Simulation summary

crystal; space group; case; functional; remark; isotropic hyperfine interaction with the oxygen-17 nucleus [MHz]; uniaxial hyperfine constant b of the oxygen-17 nucleus (A∥ = a + 2b) [MHz]; Voronoi spin population of the atom [electrons]; integrated p spin density inside the atomic PAW sphere [electrons]
α-quartz SiO2; P3221; As on Si's site next to P on Si's site, charge -1, spin 1/2, about C1 symmetry, nucleus: O with 1 Si at 1.58 Å and 1 As at 2.07 Å, 2.07 Å from the atom with the most spin; HSE06; this charge is never the stable one; -1.05; -9.41; 0.054; 0.037